DFT results

Compound; Method; Remark; Result
non-crystalline Si23.6Y11.6O64.7; DFT-r2SCAN; a learned potential made the glass; static dielectric constant 8.02
non-crystalline Zn27.6W8.1In4.9O59.3; r2SCAN with HSE06's shift; a learned potential made the glass; "calculated Tauc gap 3.31 eV; refractive index at 633 nm 2.013"
non-crystalline GeSiTeSe (atomic ratio Ge:Si:Te:Se = 5:15:45:35); DFT-r2SCAN; a learned potential made the glass; static dielectric constant 13.0
non-crystalline Si21Y10.3Al9.9O31.7N27; r2SCAN with HSE06's shift; a learned potential made the glass; "calculated Tauc gap 4.79 eV; refractive index at 633 nm 1.920"
amorphous As40P15S45; r2SCAN with HSE06's shift; a learned potential made the glass; refractive index at 1550 nm 2.741
non-crystalline GeSeS (atomic ratio Ge:Se:S = 50:5:45); r2SCAN+rVV10; a learned potential made the glass; "density 3.773 g/cm³; Young's modulus 34.7 GPa; mean coordination 2.99; mean bond length 2.375 Å; formation energy -0.162 eV/atom"
amorphous Sb39Ge21Te40; r2SCAN with HSE06's shift; a learned potential made the glass; refractive index at 1550 nm 5.430
amorphous Zn56Ge30Sn14 oxide; r2SCAN+rVV10; a learned potential made the glass; "density 5.392 g/cm³; Young's modulus 93.1 GPa; mean coordination of the cations 4.65; mean bond length 1.949 Å; formation energy -1.68 eV/atom"
non-crystalline GeTeSe (atomic ratio Ge:Te:Se = 29:25.6:45.4); DFT-HSE06; a learned potential made the glass; calculated gap without tail states 1.78 eV
non-crystalline AgSiTeSe (atomic ratio Ag:Si:Te:Se = 15:21:56:8); r2SCAN+rVV10; a learned potential made the glass; "density 5.420 g/cm³; Young's modulus 27.6 GPa; mean coordination 3.29; mean bond length 2.681 Å; formation energy 0.00319 eV/atom"
non-crystalline Si24.3B10.9O64.9; r2SCAN with HSE06's shift; a learned potential made the glass; "calculated Tauc gap 8.43 eV; refractive index at 633 nm 1.465"
non-crystalline Ti15Ge10.5Al9.4O65.1; r2SCAN with HSE06's shift; a learned potential made the glass; "calculated Tauc gap 4.34 eV; refractive index at 633 nm 1.960"
non-crystalline PSeS (atomic ratio P:Se:S = 5:51:44); r2SCAN with HSE06's shift; a learned potential made the glass; refractive index at 1550 nm 2.391
non-crystalline Zn22.2Ge11.1W4.4Al2O60.4; r2SCAN with HSE06's shift; a learned potential made the glass; "calculated Tauc gap 3.86 eV; refractive index at 633 nm 1.914"
non-crystalline SiBC2.25N0.75 (mass density 2.854 g cm⁻³); r2SCAN with HSE06's shift; "a learned potential made the glass; this method failed a lab check: refractive index"; refractive index at 633 nm 2.687
non-crystalline AsSbTe (atomic ratio As:Sb:Te = 50:13:37); r2SCAN+rVV10; a learned potential made the glass; "density 5.435 g/cm³; Young's modulus 22.5 GPa; mean coordination 2.72; formation energy 0.0948 eV/atom"